Computed values

Task: estimate the r2SCAN+rVV10 result for XeF2 on clean monoclinic HfO2(-111) (coverage 0.76 per nm², reacted: split into Xe (on Hf) and 2 × F (on Hf), 2 Xe-F bonds opened) (remark: not checked against measurements; other products may be lower).
Answer: reactive adsorption energy relative to the gas-phase molecule (negative = exothermic) -2.88 eV

Task: estimate the RPBE-D3//r2SCAN+rVV10 result for SiH2 adsorbed on the α-cristobalite SiO2 (101) surface (4.9 single silanols nm⁻²) (coverage 0.61 per nm², reacted: SiOH3 (with OH from the surface, on Si)) (remark: the same calculation in r2SCAN+rVV10 missed its lab check; other products may be lower).
Answer: reactive adsorption energy relative to the gas-phase molecule (negative = exothermic) -2.33 eV

Task: estimate the r2SCAN+rVV10 result for CF3/W(110), clean surface (coverage 0.88 per nm², reacted: split into CF (on W) and 2 × F (on W), 2 C-F bonds opened) (remark: this method missed its lab check; other products may be lower).
Answer: reactive adsorption energy relative to the gas-phase molecule (negative = exothermic) -6.33 eV

Q: What does HSE06-D3//r2SCAN+rVV10 give for Ti(OiPr)4 adsorbed on bare anatase TiO2(101) (coverage 0.52 per nm², reacted: split into TiC9H21O3 (on O and Ti) and C3H7O (on Ti), 1 Ti-O bond opened) (remark: not checked against measurements; other products may be lower)?
A: The reactive adsorption energy relative to the gas-phase molecule (negative = exothermic) is -3.28 eV.

Q: What does r2SCAN+rVV10 give for butanal adsorbed on Si(100)-(2×1), with one OH and one H on each dimer, and every OH on the same side of the row (coverage 0.85 per nm², reacted: its O on 1 Si, 1 of its C on 1 Si, inserted into a surface bond, and in the surface 1 Si-Si bond opened) (remark: not checked against measurements; other products may be lower)?
A: The reactive adsorption energy relative to the gas-phase molecule (negative = exothermic) is -1.87 eV.

Task: estimate the rev-vdW-DF2//r2SCAN+rVV10 result for AlMe3 adsorbed on Si0.5Ge0.5(100), with OH on each dimer's Si and H on its Ge, on alternate sides of the row (coverage 0.82 per nm², reacted: split into AlC2H7O (with OH from the surface, unbound) and CH3 (on Si), 1 Al-C bond opened) (remark: not checked against measurements; one random arrangement of the alloy; counts from the monomer, though the vapour can be largely dimers; other products may be lower).
Answer: reactive adsorption energy relative to the gas-phase molecule (negative = exothermic) -1.62 eV

Q: What does RPBE give for C2H2 adsorbed on Ru(0001), with a full layer of H in fcc hollows (coverage 0.99 per nm², reacted: C2H3 (with H from the surface, on Ru)) (remark: not checked against measurements; other products may be lower)?
A: The reactive adsorption energy relative to the gas-phase molecule (negative = exothermic) is -1.20 eV.

Task: estimate the r2SCAN+rVV10 result for SiMe3(NHSiMe3) adsorbed on bare Co(0001) (coverage 0.68 per nm², reacted: split into Si2C5H16N (on Co) and CH3 (on Co), 1 Si-C bond opened) (remark: this method missed its lab check; other products may be lower).
Answer: reactive adsorption energy relative to the gas-phase molecule (negative = exothermic) -1.79 eV

Q: What does r2SCAN+rVV10 give for adsorption system of SiH2I2 on hydroxylated Y2O3(111) (bixbyite), 3.1 bridging OH nm^-2 (coverage 0.52 per nm², reacted: split into SiH2 (on O) and 2 × I (on Y), 2 I-Si bonds opened) (remark: not checked against measurements; other products may be lower)?
A: The reactive adsorption energy relative to the gas-phase molecule (negative = exothermic) is -5.05 eV.

Q: What does r2SCAN+rVV10 give for SiMeCl3 adsorbed on bare C54-TiSi2(001) (coverage 0.64 per nm², reacted: split into SiCH3Cl2 (on Si and Ti) and Cl (on Ti), 1 Si-Cl bond opened) (remark: not checked against measurements; the thin slab distorts; the surface is metastable, as it has a lower form; other products may be lower)?
A: The reactive adsorption energy relative to the gas-phase molecule (negative = exothermic) is -2.55 eV.

Q: What does RPBE give for PH3 adsorbed on bare θ-TaN(0001), ending in Ta (coverage 1.12 per nm², reacted: split into PH (on Ta) and 2 × H (on Ta), 2 P-H bonds opened) (remark: the same calculation in r2SCAN+rVV10 missed its lab check; the surface is metastable, as it has a lower form; other products may be lower)?
A: The reactive adsorption energy relative to the gas-phase molecule (negative = exothermic) is -4.59 eV.

Task: estimate the rev-vdW-DF2//r2SCAN+rVV10 result for XeF2 adsorbate on a bare germanium (100) substrate, p(2×2) buckled-dimer surface (coverage 0.78 per nm², reacted: split into Xe (unbound) and 2 × F (on Ge), 2 Xe-F bonds opened) (remark: the same calculation in r2SCAN+rVV10 missed its lab check).
Answer: reactive adsorption energy relative to the gas-phase molecule (negative = exothermic) -5.60 eV

Q: What does rev-vdW-DF2//r2SCAN+rVV10 give for acetylacetone (enol) adsorbed on bare β-Ga2O3(010) (coverage 0.73 per nm², reacted: split into C5H7O2 (on Ga) and H (on O), 1 O-H bond opened) (remark: the surface is metastable, as it has a lower form; other products may be lower)?
A: The reactive adsorption energy relative to the gas-phase molecule (negative = exothermic) is -2.81 eV.

Task: estimate the rev-vdW-DF2//r2SCAN+rVV10 result for Ga(NMe2)3 adsorbed on hydroxylated wurtzite ZnO(10-10), with 3.0 terminal OH, 3.0 bridging OH and 3.0 H2O per nm² (coverage 0.75 per nm², reacted: GaC6H19N3 (with H from the surface, on O)) (remark: not checked against measurements; counts from the monomer, though the vapour can be largely dimers; other products may be lower).
Answer: reactive adsorption energy relative to the gas-phase molecule (negative = exothermic) -2.07 eV

Q: What does ωB97M-V//r2SCAN+rVV10 give for ZrCl4 on the clean rutile SnO2(110) surface (coverage 0.78 per nm², reacted: split into ZrCl3 (on O and Sn) and Cl (on Sn), 1 Zr-Cl bond opened) (remark: not checked against measurements; depends on the slab's thickness; other products may be lower)?
A: The reactive adsorption energy relative to the gas-phase molecule (negative = exothermic) is -4.53 eV.

Q: What does ωB97M-V//r2SCAN+rVV10 give for HBr on an a-InGaZnO4 surface with an OH density of 6.9 nm⁻² (coverage 0.86 per nm², reacted: split into Br (on Ga) and H (on O), 1 Br-H bond opened) (remark: not checked against measurements; one small patch, and a learned potential made the glass; the surface is metastable, as it has a lower form; other products may be lower)?
A: The reactive adsorption energy relative to the gas-phase molecule (negative = exothermic) is -2.09 eV.